First-principles data

Within HSE06 (partly with r2SCAN force constants) + T-matrix, a tin-for-silicon substitution (Sn_{Si}) in zinc-blende SiC (charge-neutral) (remark: not checked against measurements; from a small supercell, whose images affect the defect strongly) is found to have a phonon frequency at the scattering resonance of 4.6 THz.

Within r2SCAN ΔSCF on r2SCAN+rVV10 geometries, a surface Rh atom (bonded to 2 H and 9 Rh; level with the adsorbate-free surface's top heavy atom) beside reacted H2 (split into 2 × H (on Rh)) on clean (111) surface of rhodium (surface coverage 1.01 nm⁻²) (remark: other products may be lower) is found to have a BE(Rh 3d5/2) relative to the Fermi edge with single-line experimental calibration of 306.84 eV, an EB(Rh 3d5/2) − EB(substrate Rh 3d5/2) of -0.38 eV, a Rh 3d5/2 core-level shift excluding final-state screening, relative to the same line of the substrate of -0.45 eV and a ΔBE_final(Rh 3d5/2) vs. substrate peak of 0.07 eV.

Within PW6B95-D3(BJ)//ωB97X-D3(BJ), the ligand-exchange pathway from SiHCl3 + BCl3 to SiCl4 + BHCl2 in the gas phase (remark: not checked against measurements) is found to have a ΔH‡(298 K) relative to separated reactants on the singlet surface of 108.7 kJ mol⁻¹.

Within PBE0-D3(BJ), gaseous CHCCCH is found to have a permanent electric dipole moment of 0.00 D, a HOMO energy of -7.70 eV, a computed HOMO-LUMO gap (E_LUMO − E_HOMO) of 6.77 eV, an E_ZPE of 99.1 kJ mol⁻¹ and a Sm° (T = 298 K) of 247 J/(mol K).

the aqueous reaction H2O + H14Si9 (SMILES [SiH2]1[SiH]2[SiH2][SiH]3[SiH2][SiH]1[SiH2][SiH]3[SiH2]2) → H16OSi9 (SMILES O[SiH]1[SiH2][SiH]2[SiH2][SiH2][SiH2][SiH]([SiH2]1)[SiH2]2) (1 mol dm⁻³ in pure water, undissociated forms, no explicit solvent) was studied in r2SCAN-D4/SMD//B3LYP-D4 (remark: checked against only a few measurements), where its Gibbs free energy of reaction at 25 °C equals -39.0 kJ mol⁻¹.

Within r2SCAN with HSE06 band edges, a hafnium-for-aluminum substitution (Hf_{Al}) in α-Al2O3 (remark: a charge may not be stable; this method missed its lab check) is found to have a lowest stable charge state of -2 e.

the reaction MoONCl2* → MoONCl* + Cl* on Mo/N-terminated β-Mo2N(001) was studied in r2SCAN+rVV10//rev-vdW-DF2 (remark: this method puts whole depositions too far uphill), where its reaction energy at infinite separation of the adsorbed species equals 0.07 eV.

Within optB88-vdW//rev-vdW-DF2, Ru(CO)2 on Ru(0001) with 3.9 preadsorbed N atoms per nm² (in-plane cell area 1.02 nm²) (remark: the same calculation in rev-vdW-DF2 missed its lab check on clean surfaces; the search may have missed a lower arrangement of the layer) is found to have a formation energy referenced to solid Ru and gas-phase CH4, H2O and H2 of 3.04 eV and a change in adsorption energy relative to the clean surface (positive = weaker binding) of 0.34 eV.

ZnO (wurtzite), Na content 4.17% and Y content 4.17% of cation sites (zero external stress, random alloy modelled by one Zn44Na2Y2O48 SQS) was studied in r2SCAN (remark: the same calculation in r2SCAN+rVV10 missed its lab check), where its high-frequency dielectric constant perpendicular to the c axis equals 4.18 and its ε∞,∥ equals 4.24.

Within transition-state theory on rev-vdW-DF2//r2SCAN+rVV10, the reaction PhSH → SPh* + H* (by S-H scission, with the H going to the surface's N; PhSH = benzenethiol) on clean TiN(100) (at a gas pressure of 10 Pa, in a 1.16 nm² simulation cell) (remark: this method missed its lab check on sticking probabilities; the product can fall back, so it assumes a further step that takes 1 s) is found to have a log10 of the site-normalized net reaction rate in s⁻¹ at 150 °C, with competing channels neglected of -0.4, a log10 of the site-normalized net reaction rate in s⁻¹ at 250 °C, with competing channels neglected of -3.0, a log10 of the site-normalized net reaction rate in s⁻¹ at 350 °C, with competing channels neglected of -4.8 and a log10 of the site-normalized net reaction rate in s⁻¹ at 450 °C, with competing channels neglected of -6.0.

Within PBEsol, an individual Pt atom on the (111) surface of Cu (remark: the same calculation in r2SCAN+rVV10 missed its lab check on metal adatoms) is found to have an atomic adsorption energy with respect to the isolated atom (negative means binding) of -4.919 eV.

Within r2SCAN, an O atom (neighbours Ga at 1.95 Å (which has 4 O), Zn at 1.98 Å (4 O), Ga at 2.06 Å (5 O), Zn at 2.11 Å (4 O); H at 2.26 Å; 2.26 Å from the defect) at interstitial H (charge 0; as H on metal; nearest metals Zn at 1.8 Å, Ga at 2.1 Å, Ga at 2.4 Å, Ga at 2.6 Å and Ga at 3.3 Å) in amorphous InGaZnO4 quenched at 3 K/ps (remark: a learned potential made the glass; the structure isn't a minimum in HSE06; this form is never the stable one in HSE06) is found to have a s-projected atomic spin population (PAW sphere) of 0.006 electrons and an α minus β p-electron population in the atom's PAW sphere of 0.128 electrons.